Simulation summary

Compound  System  Method  Remark  Result
non-crystalline In-Zn oxide of metal composition In:Zn = 2:1  O atom (bonded to 3 In and 1 Zn; 3.42 Å from the defect) at an O vacancy (charge 0; the missing O was bonded to 4 In; nearest metals In at 2.0 Å, In at 2.0 Å, In at 2.5 Å, In at 2.6 Å and In at 3.3 Å)  LAK on r²SCAN geometries  such values missed their lab check; a learned potential made the glass; it may ionize in a larger cell; includes a lasting rearrangement of the glass  electric quadrupole coupling constant C_Q of the O-17 nucleus 2.31 MHz
non-crystalline In-Zn oxide of metal composition In:Zn = 5:1  O atom (bonded to 4 In at 2.09 to 2.28 Å) (the higher in coupling of 2 such), quenched, defect-free, sample ID 5  LAK on r²SCAN geometries  such values missed their lab check; a learned potential made the glass  electric quadrupole coupling constant C_Q of the O-17 nucleus 2.28 MHz
non-crystalline In-Zn oxide of metal composition In:Zn = 1:2  O atom (bonded to 2 In and 2 Zn; 3.16 Å from the defect) at interstitial H (charge -1; as H on metal; nearest metals Zn at 1.6 Å, In at 1.8 Å, Zn at 2.3 Å, Zn at 3.3 Å and In at 3.4 Å)  r2SCAN meta-GGA  such values missed their lab check; a learned potential made the glass; usually not the lowest form at this charge  electric quadrupole coupling constant C_Q of the O-17 nucleus -1.03 MHz; asymmetry parameter η of the electric field gradient tensor 0.85
amorphous phase of In-Ga-Zn-O with 3:2:1 cation stoichiometry  O atom (bonded to 1 In, 2 Ga and 1 Zn; 3.14 Å from the defect) at an O vacancy with one H 2.3 Å away (charge -1; as H on metal; the missing O was bonded to 2 In and 2 Ga; the metals nearest to the vacant site are In at 1.8 Å, Ga at 2.2 Å, In at 2.4 Å, Ga at 2.4 Å and In at 2.8 Å)  HSE06 on r²SCAN geometries  such values missed their lab check; a learned potential made the glass; metals trap two of the electrons, and in HSE06 such forms are almost never as stable as charge +1  electric quadrupole coupling constant C_Q of the O-17 nucleus 3.29 MHz